Simulation summary

Rh2Ni9Co (P4/mmm, No. 123); r2SCAN; μ_0M_s: 0.95 T; electron spin polarisation at εF: -69 %